First-principles data

Calculations on AlN(0001) with 75% of the surface Al atoms terminated by OH and 25% by H2O, after adsorption of 6.0 HF/nm² (1.00 nm² supercell) with r²SCAN+rVV10 (remark: a rebuilt layer, which a real surface needn't reach; the polar slab has an unscreened field; the starting surface has a lower form) yield a back bonds broken per computational cell of 6.

Calculations on the dissociation of adsorbed SiH2I2 into adsorbed SiHI2 and H on PF3-precovered Ni/Si-terminated NiSi(111) (2.6 PF3/nm²) (supercell area of 1.16 nm²) with rev-vdW-DF2 (remark: this method missed its lab check on clean surfaces' barriers; the barrier may be too high, as the path starts above the reactants' lowest state; the layer rearranges into a higher form than its reference, and a lower one may exist; any barrier to entering the layer is left out) yield a TS energy vs. gas-phase reactant of 0.14 eV.

With optB86b-vdW, we obtain for an antiparallel bilayer of GaSe-type AlSe on ZrS2 midway between AbC AccA and AbC BaaB stacking (stacking order: bottom → top, anions: uppercase, in-plane lattices: strained to match) (remark: not checked against measurements) an out-of-plane potential difference (top minus bottom, in vacuum) of 89.8 mV.

Calculations on an O atom (bonded to 2 In and 1 Ga; 3.04 Å from the defect) at an O vacancy holding one H (charge -1; as H on metal; the missing O was bonded to 1 In and 2 Ga; nearest metals Ga at 1.8 Å, Ga at 2.0 Å, In at 2.4 Å, Ga at 2.8 Å and In at 3.1 Å) in amorphous In-Ga oxide (In:Ga = 2:1) with LAK on r²SCAN geometries (remark: such values missed their lab check; a learned potential made the glass; it may ionize in a larger cell; metals trap two of the electrons, and in HSE06 such forms are almost never as stable as charge +1; the sign means little, as η is near 1) yield a nuclear quadrupole coupling constant C_Q of ¹⁷O of 4.69 MHz.

With harmonic transition-state theory on RPBE//rev-vdW-DF2, we obtain for the elementary step RuH(PF3)* → RuH* + PF3* on RuAl(110) with mixed Al/Ru termination (remark: a ligand is bound by another atom than usual; the saddle has no imaginary mode on a rigid slab) a log10(k1/s⁻¹), forward step, T = 200 °C of 12.2, a log10(k1/s⁻¹), forward step, T = 300 °C of 12.3 and a log10(k1/s⁻¹), forward step, T = 400 °C of 12.4.

With HSE06, we obtain for a N vacancy next to Al substituting for Si in β-trisilicon tetranitride (nitrogen site having 3 silicon neighbours, mean distance 1.73 Å, excess of spin-up over spin-down worth 1 μB at charge +1 and 0 μB at charge 0) (remark: one charge is never the lowest (negative U)) a generalised configuration coordinate offset ΔQ between the +1 and 0 charge states of 2.91 amu^½ Å and a largest shift in atomic position between the relaxed +1 and 0 charge states of 0.29 Å.

Calculations on Ti substituting for Ga next to Li substituting for Ga in monoclinic gallia (charge -1, on the Ga site with 6 O at 1.94 to 2.07 Å, atom: O with 1 Ti at 1.79 Å, 1 Ga at 1.84 Å and 1 Li at 2.21 Å, 1.8 Å from the defect) with r²SCAN ΔSCF (remark: such values missed their lab check) yield an O 1s BE shift referenced to the same crystallographic site in the pristine host of -0.44 eV, an O 1s BE shift referenced to the mean over O sites in the pristine host of -0.66 eV, an O 1s BE shift due to initial-state effects, relative to the same lattice site in the pristine bulk of -0.13 eV and a final-state contribution to the O 1s core-level shift relative to the same site in the perfect crystal of -0.31 eV.

With PBEsol, we obtain for a single Al adatom at a densely packed step edge of Au(100) (remark: the same calculation in r2SCAN+rVV10 missed its lab check on metal adatoms) an adatom adsorption energy at the lower step edge, referenced to the isolated atom (negative if bound) of -4.728 eV.

With r²SCAN ΔSCF, we obtain for a Zn atom (with a share of the trapped electrons; neighbours O at 1.99, 2.00 and 2.06 Å; nearest metal Ga at 2.56 Å; 4.32 Å from the defect) at interstitial H (charge -1; as a hydroxyl; nearest metals Ga at 2.4 Å, Ga at 2.4 Å, Ga at 2.7 Å, Zn at 2.8 Å and Ga at 3.1 Å) in amorphous Ga-Zn oxide (Ga:Zn = 2:1) (remark: not checked against measurements; a learned potential made the glass; metals trap two of the electrons; includes a lasting rearrangement of the glass; without the cell's charged background, about 0.2 eV higher per unit of positive charge) a Zn 2p chemical shift in binding energy, referenced to the average of all Zn sites in the defect-free film of -0.34 eV.

With r2SCAN, we obtain for Zr at the Σ7 (0001) twist grain boundary in hcp Ru (substituting on the most compressed Ru site, one solute atom per 1.33 nm²) (remark: this method missed its lab check) a segregation energy relative to a substitutional site in bulk Ru (negative = favorable segregation) of 0.01 eV.

Calculations on an In atom (neighbours O at 2.07, 2.07, 2.08 and 2.10 Å; nearest metal Zn at 3.09 Å; 2.3 Å from the defect) at an O vacancy with one H 3.2 Å away (charge 0; as H on metal; the missing O was bonded to 3 In and 1 Ga; the metals nearest to the vacant site are In at 1.9 Å, Zn at 2.1 Å, In at 2.3 Å, Ga at 3.0 Å and Ga at 3.5 Å) in InGaZnO4 (amorphous, low density, 5.53 g/cm³) with LAK on r²SCAN geometries (remark: not checked against measurements; a learned potential made the glass; the isotropic part lacks core polarization; this form is never the stable one in HSE06) yield a ¹¹⁵In hyperfine tensor average (Axx + Ayy + Azz)/3 of 400 MHz, a smallest-magnitude principal value of the ¹¹⁵In hyperfine tensor of 390 MHz, an intermediate-magnitude principal value of the ¹¹⁵In hyperfine tensor of 393 MHz and a ¹¹⁵In hyperfine interaction along the principal axis of strongest coupling of 417 MHz.

With PW6B95-D3(BJ)//ωB97X-D3(BJ), we obtain for gas-phase ligand exchange between Mo(CH2CHCH2)4 and AlH3 to form MoH(CH2CHCH2)3 and AlH2(CH2CHCH2) (remark: not checked against measurements; a lower saddle may exist; one step's saddle wasn't found in DFT) a ΔHTS (298 K, singlet, step 1 of 2, vs. separated reactants) of 17.6 kJ/mol.

With r²SCAN+rVV10, we obtain for the ligand transfer F* + Sn(acac)2 → acac* + SnF(acac), which hands acac to a top Hf atom (originally bonded to 6 F) on HfF4(100) (1.52 nm² cell) a ZPE correction to the adsorption energy before reaction of 0 eV and a zero-point correction to ΔEr, non-interacting reactants to non-interacting products of 0.01 eV.

Calculations on substitutional Sc at a top-layer Si site of Co/Si-terminated CoSi2(110) with BEEF-vdW on rescaled rev-vdW-DF2 geometries (remark: the same calculation in rev-vdW-DF2 missed its lab check on pure metals) yield a ΔE_sub (Sc from Sc(s), Si to Si(s)) of -0.67 eV and a segregation energy E_seg with respect to the same type of site at a depth of 3.8 Å (negative if this site is favoured) of -0.90 eV.

Calculations on Rh substituting for Ti in tetragonal strontium titanium oxide in I4/mcm (charge +1, spin 1, about C1 symmetry, nucleus: Rh with 6 O at 1.86 to 1.99 Å, part of the defect and with the most spin) with DD-PBE0 on HSE06 geometries (remark: some of the distortion may be the host's own) yield a site spin magnetisation (Voronoi-cell integration) of 1.104 electrons.

Calculations on a pair of substitutional N atoms on adjacent top and bottom Se sites in freestanding monolayer 2H-MoSe2 with rev-vdW-DF2 (remark: a lower bound, as the guest's own compounds aren't counted; not checked against measurements) yield a defect formation energy in the neutral charge state, Mo-rich limit, N2 gas as the N reservoir of 0.69 eV and a defect formation energy in the neutral charge state, Se-rich limit, N2 gas as the N reservoir of 2.54 eV.